Simulation summary

orthorhombic Y(NH3)(BH4)3 (Cmc2_1, no. 36), holes / HSE06 + spin-orbit coupling / (S²σ/τ)_max at T = 600 K 26 ×10¹⁰ W/(m K² s) / (S²σ/τ)_max at T = 900 K 32 ×10¹⁰ W/(m K² s)
monoclinic C4H10CuIN2 (C2/m, no. 12), holes / HSE06 + spin-orbit coupling / (S²σ/τ)_max at room temperature 10 ×10¹⁰ W/(m K² s) / (S²σ/τ)_max at T = 600 K 12 ×10¹⁰ W/(m K² s) / (S²σ/τ)_max at T = 900 K 11 ×10¹⁰ W/(m K² s)
hexagonal Ba3SrNb2O9 (P6_3/mmc, no. 194), electron transport / HSE06 + spin-orbit coupling / (S²σ/τ)_max at room temperature 18 ×10¹⁰ W/(m K² s) / (S²σ/τ)_max at T = 600 K 30 ×10¹⁰ W/(m K² s) / (S²σ/τ)_max at T = 900 K 35 ×10¹⁰ W/(m K² s)
trigonal ZnS (P3m1, no. 156), holes / r²SCAN + spin-orbit coupling / (S²σ/τ)_max at room temperature 11 ×10¹⁰ W/(m K² s) / (S²σ/τ)_max at T = 600 K 30 ×10¹⁰ W/(m K² s) / (S²σ/τ)_max at T = 900 K 52 ×10¹⁰ W/(m K² s)
rhombohedral CdGa4As4S (R3m, no. 160), holes / r²SCAN + spin-orbit coupling (remark: The undoped crystal's own electrons and holes change the coefficient by 10 μV/K or more up to 10¹⁸ per cm³ at 900 K, and the second set's often at heavier doping and lower temperature too. Those values hang on the gap, and on giving electrons and holes the same relaxation time. r2SCAN usually makes a gap too narrow. HSE06 gives these bands a gap of 1.17 eV) / maximum S²σ/τ at 900 K for abs(S) ≥ 100 μV/K 26 ×10¹⁰ W/(m K² s)
elpasolite Cs2NaLaCl6, electron transport / HSE06 + spin-orbit coupling / (S²σ/τ)_max at room temperature 12 ×10¹⁰ W/(m K² s) / (S²σ/τ)_max at T = 600 K 28 ×10¹⁰ W/(m K² s) / (S²σ/τ)_max at T = 900 K 36 ×10¹⁰ W/(m K² s)
K3Cu3As2 (R-3m), holes / HSE06 + spin-orbit coupling / (S²σ/τ)_max at room temperature 27 ×10¹⁰ W/(m K² s) / (S²σ/τ)_max at T = 600 K 46 ×10¹⁰ W/(m K² s) / (S²σ/τ)_max at T = 900 K 54 ×10¹⁰ W/(m K² s)
triclinic C3H10CaCl2N2O4 (P-1, no. 2), holes / r²SCAN + spin-orbit coupling (remark: The holes are so heavy that they may hop rather than move in bands, which the calculation assumes) / (S²σ/τ)_max at room temperature 5.3 ×10¹⁰ W/(m K² s) / (S²σ/τ)_max at T = 600 K 5.4 ×10¹⁰ W/(m K² s) / (S²σ/τ)_max at T = 900 K 5.1 ×10¹⁰ W/(m K² s)
tetragonal Ba9Ge4O (I4/m, no. 87), holes / HSE06 + spin-orbit coupling / (S²σ/τ)_max at T = 600 K 25 ×10¹⁰ W/(m K² s) / (S²σ/τ)_max at T = 900 K 29 ×10¹⁰ W/(m K² s)
rhombohedral ZnGeAsP (R3m, no. 160), electron transport / HSE06 + spin-orbit coupling / maximum S²σ/τ at 600 K for abs(S) ≥ 100 μV/K 29 ×10¹⁰ W/(m K² s)
orthorhombic LaZr2F11 (Ibam, no. 72), electron transport / HSE06 + spin-orbit coupling / (S²σ/τ)_max at room temperature 11 ×10¹⁰ W/(m K² s) / (S²σ/τ)_max at T = 600 K 18 ×10¹⁰ W/(m K² s) / (S²σ/τ)_max at T = 900 K 20 ×10¹⁰ W/(m K² s)
tetragonal Rb2KInF6, holes / HSE06 + spin-orbit coupling (remark: The holes are so heavy that they may hop rather than move in bands, which the calculation assumes) / (S²σ/τ)_max at room temperature 24 ×10¹⁰ W/(m K² s) / (S²σ/τ)_max at T = 600 K 22 ×10¹⁰ W/(m K² s) / (S²σ/τ)_max at T = 900 K 18 ×10¹⁰ W/(m K² s)
tetragonal Ba5Sb2OSe (P4/mmm, no. 123), electron transport / HSE06 + spin-orbit coupling / maximum S²σ/τ at room temperature for abs(S) ≥ 100 μV/K 2.6 ×10¹⁰ W/(m K² s) / maximum S²σ/τ at 600 K for abs(S) ≥ 100 μV/K 6.8 ×10¹⁰ W/(m K² s)
trigonal ordered ZnSe0.8S0.2 (P3m1, no. 156), holes / r²SCAN + spin-orbit coupling / (S²σ/τ)_max at room temperature 3.3 ×10¹⁰ W/(m K² s) / (S²σ/τ)_max at T = 600 K 13 ×10¹⁰ W/(m K² s) / (S²σ/τ)_max at T = 900 K 27 ×10¹⁰ W/(m K² s)
olivine-type Mg2SiS4 (Pnma, no. 62), electron transport / r²SCAN + spin-orbit coupling / (S²σ/τ)_max at room temperature 5.7 ×10¹⁰ W/(m K² s)
Cu2MgSiSeS3 (Cm), holes / HSE06 + spin-orbit coupling / (S²σ/τ)_max at room temperature 23 ×10¹⁰ W/(m K² s) / (S²σ/τ)_max at T = 600 K 54 ×10¹⁰ W/(m K² s) / (S²σ/τ)_max at T = 900 K 77 ×10¹⁰ W/(m K² s)